DFT results

Hf2CuZn6 [P-3m1], (0001) surface, 11.1 Å film
functional: r2SCAN+D3(BJ)-ATM+SOC
work function Φ: 4.56 eV

hexagonal In1 La1 Sr1 [P63/mmc], (10-10) face, film 9.7 angstroms in thickness
functional: r2SCAN+SOC
work function Φ: 3.18 eV

trigonal Cr1 Fe3 Sb4 [P-3m1], (10-10) face, film 10.2 angstroms in thickness
functional: HSEsol
remark: doubtful
work function Φ: 4.69 eV

tetragonal La5 S1 Se4 [I4/mmm], (100) face, film 8.5 angstroms in thickness
functional: r2SCAN+SOC
work function Φ: 2.28 eV

InSb [P42/mnm], (110) surface, 8.4 Å film
functional: r²SCAN
work function Φ: 4.83 eV
observed: InSb (F-43m): work function 4.75 eV (single crystal, (110) face, n-type)

monoclinic C2 Hf2 Ti1 [C2/m], (001) face, film 17.6 angstroms in thickness
functional: r²SCAN
work function Φ: 2.81 eV

MgAuAg3 [Cmcm], (001) surface, 8.1 Å film
functional: r²SCAN
work function Φ: 4.13 eV

trigonal Al1 Ga2 Pt2 [P-3m1], (11-20) face, film 12.7 angstroms in thickness
functional: PBEsol
work function Φ: 4.83 eV

tetragonal Ga4 Ir5 Ru1 [P4/mmm], (101) face, film 11.2 angstroms in thickness
functional: HSE06
work function Φ: 4.48 eV

trigonal C2 Mo1 V1 [P-3m1], (10-10) face, film 5.0 angstroms in thickness
functional: r2SCAN+D3(BJ)-ATM
work function Φ: 4.41 eV

Mg1 Pt2 Y1, slab cut parallel to the (110) plane, t ≈ 7 Å, outermost Mg atoms replaced with Cd
functional: r²SCAN
work function Φ: 3.89 eV

cubic Ag1 Cu1 In1 Y1 [F-43m], (110) face, film 7.1 angstroms in thickness
functional: WC
work function Φ: 3.53 eV

hexagonal Ba2 Ga3 Si1 [P-6m2], (11-20) face, film 4.3 angstroms in thickness
functional: r²SCAN
work function Φ: 2.91 eV

Fe6 Ge4 Mg1, slab cut parallel to the (0001) plane, ~13 Å thick, indexed on the ordered crystal's axes
functional: PBEsol
work function Φ: 4.78 eV

La3Al3Si [Imm2], (010) surface, 8.8 Å film
functional: r2SCAN+SOC
work function Φ: 3.38 eV

hexagonal Al3 Cu3 Ni2 [P-62m], (10-10) face, film 5.6 angstroms in thickness
functional: HSEsol
work function Φ: 4.53 eV

tetragonal Co1 P1 Rh1 [P4/nmm], (100) face, film 8.7 angstroms in thickness
functional: HSE06
work function Φ: 4.94 eV

orthorhombic B1 Y1 [Cmcm], (100) face, film 7.0 angstroms in thickness
functional: PBEsol
work function Φ: 3.78 eV

monoclinic Ag3 Au4 Sn2 [C2/m], (100) face, film 8.7 angstroms in thickness
functional: PBEsol
remark: doubtful: the cells may differ in a second way, such as a distortion that only some of them made, so their differences needn't come from the stated change
work function Φ: 4.30 eV

orthorhombic Pt5 W1 [Cmmm], (010) face, film 17.6 angstroms in thickness
functional: HSE06
work function Φ: 4.94 eV

tetragonal Al2 Ca1 Rh2 [P4/mbm], (100) face, film 11.1 angstroms in thickness
functional: HSE06
work function Φ: 4.37 eV

Rh1 Ru1 Ti1 Zn1, slab cut parallel to the (110) plane, t ≈ 8 Å, outermost Rh atoms replaced with Ir
functional: HSE06
work function Φ: 4.60 eV

TiCoNiZn [F-43m], (110) surface, 8.1 Å film
functional: r2SCAN+rVV10
work function Φ: 4.56 eV

orthorhombic Ir1 Si1 Ta1 [Pnma], (110) face, film 4.9 angstroms in thickness
functional: r²SCAN
work function Φ: 4.62 eV

Zr4AlAs [P4/mcc], (101) surface, 4.2 Å film
functional: HSE06
work function Φ: 3.73 eV

monoclinic Co1 Ge2 Zr2 [C2/m], (010) face, film 7.9 angstroms in thickness
functional: r2SCAN+rVV10
work function Φ: 4.35 eV

ZrRhPdAl [I-4m2], (100) surface, 8.3 Å film
functional: SCAN+rVV10
work function Φ: 4.06 eV

tetragonal Pd7 V1 [I4/mmm], (100) face, film 3.9 angstroms in thickness
functional: HSEsol
work function Φ: 4.84 eV

TiCu8 [I4/mmm], (100) surface, 7.7 Å film
functional: r2SCAN+D3(BJ)-ATM
work function Φ: 4.63 eV

orthorhombic La3 P2 Pt3 [Cmcm], (001) face, film 7.7 angstroms in thickness
functional: r²SCAN
work function Φ: 3.82 eV

orthorhombic Ga2 Rh2 Sr1 [Fddd], (010) face, film 10.5 angstroms in thickness
functional: HSE06
work function Φ: 3.86 eV

CaLa4Zn5 [P4/mmm], (110) surface, 7.8 Å film
functional: vdW-DF2
work function Φ: 3.48 eV